{"formula": "In4Ga4S3Se5", "sg": "P3m1", "case": "neutral Se vacancy (site 1 of 5), 48-atom cell, from the pure elements", "xc": "PET-OMat-S (machine-learned potential)", "remark": "doubtful: it includes the strain energy of another functional's geometry", "formation energy [eV]": 1.3}
{"formula": "CaPd₄Au₈", "sg": "C2/m", "case": "Auᵢ⁰, 26-site supercell, all Δμ = 0 relative to the elemental phases", "xc": "SevenNet-l3i5 (machine-learned potential)", "formation energy [eV]": 1.3}
{"formula": "WSe2", "sg": "P-6m2", "case": "neutral W vacancy (site 3 of 3), 36-atom cell, Se-rich", "xc": "r2SCAN+rVV10", "formation energy [eV]": 3.3}
{"formula": "InGa₂Al₅N₈", "sg": "Pmm2", "case": "Vac_N⁰ (site 3 of 6), 32-site supercell, all Δμ = 0 relative to the elemental phases", "xc": "LDA", "remark": "doubtful: it includes the strain energy of another functional's geometry", "formation energy [eV]": 4.4}
{"formula": "In₅Al₃As₄Sb₄", "sg": "R3m", "case": "Vac_As⁰ (site 1 of 4), 48-site supercell, all Δμ = 0 relative to the elemental phases", "xc": "MACE-MPA-0 (machine-learned potential)", "formation energy [eV]": 2.7}
{"formula": "Sr2CuO2Cl2", "sg": "I4/mmm", "case": "neutral O vacancy, 35-atom cell, from the pure elements", "xc": "optPBE-vdW", "remark": "doubtful: it includes the strain energy of another functional's geometry", "formation energy [eV]": 2.9}
{"formula": "Li₄Ca₃Si₂N₆", "sg": "C2/m", "case": "Nᵢ⁰, 30-site supercell, all Δμ = 0 relative to the elemental phases", "xc": "PBEsol", "formation energy [eV]": 2.3}
{"formula": "Y₄InSnC₂", "sg": "P6̄m2", "case": "Y_In⁰, 32-site supercell, all Δμ = 0 relative to the elemental phases", "xc": "HSE06", "remark": "doubtful: it includes the strain energy of another functional's geometry", "formation energy [eV]": 0.9}
{"formula": "RbNaPtF₆", "sg": "P312", "case": "Hᵢ⁰, 27-site supercell, all Δμ = 0 relative to the elemental phases", "xc": "MS-B86bl", "remark": "doubtful: it includes the strain energy of another functional's geometry", "formation energy [eV]": 0.6}
{"formula": "BaSrCa₂Pt", "sg": "P4/mmm", "case": "Bᵢ⁰, 30-site supercell, all Δμ = 0 relative to the elemental phases", "xc": "HSE06", "remark": "doubtful: it includes the strain energy of another functional's geometry", "formation energy [eV]": 1.7}
{"formula": "Ba₂PdAu₆Si", "sg": "R3̄m", "case": "Vac_Ba⁰, 30-site supercell, all Δμ = 0 relative to the elemental phases", "xc": "r2SCAN", "formation energy [eV]": 3.4}
{"formula": "MnSn4Te5", "sg": "I4", "case": "neutral Te vacancy (next to 2 Mn and 4 Sn), 30-atom cell, from the pure elements", "xc": "HSE06", "remark": "not the ground state; doubtful: it includes the strain energy of another functional's geometry", "formation energy [eV]": 2.2}
{"formula": "Mn₁₃Si₃", "sg": "Pm3̄m", "case": "Si_Mn⁰ (site 2 of 4), supercell of 32 atoms, under silicon-rich conditions", "xc": "OFR2", "remark": "doubtful: it includes the strain energy of another functional's geometry", "formation energy [eV]": -2.3}
{"formula": "NbSi", "sg": "P213", "case": "neutral Si vacancy, 32-atom cell, Si-rich", "xc": "PET-OMAD-S (machine-learned potential)", "formation energy [eV]": 3.2}
{"formula": "Cd₄Hg₂Se₃Te₃", "sg": "Pm", "case": "Vac_Hg⁰ (site 2 of 2), 24-site supercell, all Δμ = 0 relative to the elemental phases", "xc": "HSE06", "remark": "doubtful: it includes the strain energy of another functional's geometry", "formation energy [eV]": 2.6}
{"formula": "SrMgGaGe2", "sg": "I-4m2", "case": "neutral Mg-on-Ga antisite, 25-atom cell, from the pure elements", "xc": "r2SCAN+rVV10", "formation energy [eV]": -0.2}
{"formula": "TaNbMoP3", "sg": "Amm2", "case": "neutral P vacancy (next to 2 Nb and 4 Ta), 30-atom cell, from the pure elements", "xc": "r2SCAN+SOC", "remark": "doubtful: it includes the strain energy of another functional's geometry", "formation energy [eV]": 4.3}
{"formula": "RbNaTa2O6", "sg": "P4/mmm", "case": "neutral H interstitial, 30-atom cell, from the pure elements", "xc": "BLYP", "remark": "doubtful: it includes the strain energy of another functional's geometry", "formation energy [eV]": 1.3}
{"formula": "TbRuGa₃", "sg": "Pm3̄m", "case": "Vac_Ru⁰, 30-site supercell, all Δμ = 0 relative to the elemental phases", "xc": "r2SCAN", "remark": "doubtful: it includes the strain energy of another functional's geometry", "formation energy [eV]": 2.3}
{"formula": "ReSSe", "sg": "I4̄m2", "case": "Hᵢ⁰, 24-site supercell, all Δμ = 0 relative to the elemental phases", "xc": "r2SCAN", "formation energy [eV]": 1.3}
{"formula": "Ba₂VPO₇", "sg": "Cm", "case": "Va_O⁰ (site 1 of 5), 33-site supercell, all Δμ = 0 relative to the elemental phases", "xc": "r2SCAN+rVV10", "formation energy [eV]": 5.2}
{"formula": "Rh₃Ni₃Cu₂Al₈", "sg": "P4/mmm", "case": "Ni_Cu⁰, 32-site supercell, all Δμ = 0 relative to the elemental phases", "xc": "r2SCAN", "formation energy [eV]": -0.8}
{"formula": "Mo₅RuPtAl", "sg": "Pmm2", "case": "Hᵢ⁰, 32-site supercell, all Δμ = 0 relative to the elemental phases", "xc": "PET-OMat-S (machine-learned potential)", "formation energy [eV]": 0.5}
{"formula": "SrI4", "sg": "P-1", "case": "neutral I interstitial, 30-atom cell, I-rich", "xc": "HSE06", "formation energy [eV]": 1.0}
{"formula": "Ta4IrCo", "sg": "P4/mcc", "case": "neutral Co vacancy, 24-atom cell, from the pure elements", "xc": "N12", "remark": "doubtful: it includes the strain energy of another functional's geometry", "formation energy [eV]": 3.0}
{"formula": "Y3PBi2", "sg": "P-3m1", "case": "neutral Y vacancy (next to 3 Bi and 3 P), 24-atom cell, from the pure elements", "xc": "r2SCAN", "formation energy [eV]": 4.9}
{"formula": "Sn8Si7C", "sg": "P1", "case": "neutral Si vacancy (site 3 of 7), 32-atom cell, from the pure elements", "xc": "HSE06", "remark": "doubtful: it includes the strain energy of another functional's geometry", "formation energy [eV]": 0.5}
{"formula": "La₅Ge₂Te", "sg": "Fmmm", "case": "Ge_Te⁰, 32-site supercell, all Δμ = 0 relative to the elemental phases", "xc": "MACE-MPA-0 (machine-learned potential)", "formation energy [eV]": 1.2}
{"formula": "Ca2PdH4", "sg": "I4/mmm", "case": "neutral Cu interstitial, 35-atom cell, from the pure elements", "xc": "PBEsol", "formation energy [eV]": 1.1}
{"formula": "IrCoNi₂Al₄", "sg": "I4mm", "case": "Al_Ir⁰, 32-site supercell, all Δμ = 0 relative to the elemental phases", "xc": "HSE06", "remark": "doubtful: it includes the strain energy of another functional's geometry", "formation energy [eV]": 2.7}
{"formula": "Sn₂GeS₃Se₃", "sg": "P3m1", "case": "Ge_Sn⁰ (site 2 of 2), 36-site supercell, all Δμ = 0 relative to the elemental phases", "xc": "optB88-vdW", "formation energy [eV]": 0.5}
{"formula": "NpS", "sg": "Pm3̄m", "case": "Vac_S⁰, supercell of 32 atoms, under neptunium-rich conditions", "xc": "r2SCAN", "remark": "doubtful: it includes the strain energy of another functional's geometry", "formation energy [eV]": 0.5}